| Formula | Symmetry | Method | Result |
|---|---|---|---|
| La2PdAgSb4 | P-4m2 | r2SCAN+rVV10 | La 5d electron count per atom (filled states) 2.2; mean energy of the filled lanthanum 5d states measured from the Fermi level -2.42 eV; La 4f electron count per atom (filled states) 0.2; mean energy of the filled lanthanum 4f states measured from the Fermi level -1.47 eV; Pd 4d electron count per atom (filled states) 9.4; mean energy of the filled palladium 4d states measured from the Fermi level -2.71 eV |
| Ti2FeAl3 | P63/mmc | r2SCAN | Ti 3d electron count per atom (filled states) 2.9; mean energy of the filled titanium 3d states measured from the Fermi level -1.31 eV; Fe 3d electron count per atom (filled states) 6.8; mean energy of the filled iron 3d states measured from the Fermi level -2.37 eV; Al 3p electron count per atom (filled states) 2.5; mean energy of the filled aluminum 3p states measured from the Fermi level -3.44 eV |
| intermetallic TiTa₄Nb₅ | #123 | r2SCAN | Ti 3d electron count per atom (filled states) 2.8; mean energy of the filled titanium 3d states measured from the Fermi level -1.18 eV; Ta 5d electron count per atom (filled states) 4.0; mean energy of the filled tantalum 5d states measured from the Fermi level -1.66 eV; Nb 4d electron count per atom (filled states) 4.3; mean energy of the filled niobium 4d states measured from the Fermi level -1.68 eV |
| intermetallic Fe₃NiPd₁₂ | #123 | r2SCAN | Fe 3d electron count per atom (filled states) 6.3; mean energy of the filled iron 3d states measured from the Fermi level -4.07 eV; Ni 3d electron count per atom (filled states) 8.6; mean energy of the filled nickel 3d states measured from the Fermi level -2.39 eV; Pd 4d electron count per atom (filled states) 9.3; mean energy of the filled palladium 4d states measured from the Fermi level -2.94 eV |
| rubidium silver oxide (Rb₃Ag₂O₄) | #63 | r2SCAN | Rb 4p electron count per atom (filled states) 5.9; mean energy of the filled rubidium 4p states measured from the valence band edge -10.94 eV; Ag 4d electron count per atom (filled states) 9.3; mean energy of the filled silver 4d states measured from the valence band edge -4.56 eV; O 2p electron count per atom (filled states) 5.1; mean energy of the filled oxygen 2p states measured from the valence band edge -2.57 eV |
| yttrium gold zinc silicide (Y₃Au₂Zn₂Si₄) | #71 | r2SCAN | Si 3p electron count per atom (filled states) 3.4; mean energy of the filled silicon 3p states measured from the Fermi level -3.57 eV |
| francium thallium indium bromide (Fr₂TlInBr₆) | #225 | r2SCAN+rVV10 | Tl 6s electron count per atom (filled states) 1.9; mean energy of the filled thallium 6s states measured from the valence band edge -3.64 eV; Tl 6p electron count per atom (filled states) 1.0; In 5s electron count per atom (filled states) 0.9; mean energy of the filled indium 5s states measured from the valence band edge -6.40 eV; In 5p electron count per atom (filled states) 1.5 |
| silver mercury bromide (AgHgBr₃) | #36 | r2SCAN+rVV10 | Ag 4d electron count per atom (filled states) 9.9; mean energy of the filled silver 4d states measured from the valence band edge -2.24 eV; Hg 5d electron count per atom (filled states) 10; mean energy of the filled mercury 5d states measured from the valence band edge -6.54 eV; Br 4p electron count per atom (filled states) 5.5; mean energy of the filled bromine 4p states measured from the valence band edge -2.58 eV |
| Cs2TiBr4 | I4/mmm | r2SCAN+U+rVV10 | Cs 5p electron count per atom (filled states) 6.0; mean energy of the filled cesium 5p states measured from the valence band edge -8.55 eV; Ti 3d electron count per atom (filled states) 2.7; mean energy of the filled titanium 3d states measured from the valence band edge -1.20 eV; Br 4p electron count per atom (filled states) 5.7; mean energy of the filled bromine 4p states measured from the valence band edge -3.17 eV |
| intermetallic U₃Cu₃Sn₄ | #220 | r2SCAN | U 6d electron count per atom (filled states) 2.9; mean energy of the filled uranium 6d states measured from the Fermi level -2.61 eV; U 5f electron count per atom (filled states) 2.9; mean energy of the filled uranium 5f states measured from the Fermi level -0.59 eV; Cu 3d electron count per atom (filled states) 9.6; mean energy of the filled copper 3d states measured from the Fermi level -3.54 eV |
| C₁₃H₁₈N₂O | #4 | r2SCAN+rVV10 | N 2p electron count per atom (filled states) 3.5; mean energy of the filled nitrogen 2p states measured from the valence band edge -4.85 eV |
| LaYRu4P4 | P4/mmm | r2SCAN | La 5d electron count per atom (filled states) 2.1; mean energy of the filled lanthanum 5d states measured from the Fermi level -2.94 eV; La 4f electron count per atom (filled states) 0.2; mean energy of the filled lanthanum 4f states measured from the Fermi level -1.78 eV; Y 4d electron count per atom (filled states) 2.1; mean energy of the filled yttrium 4d states measured from the Fermi level -3.35 eV |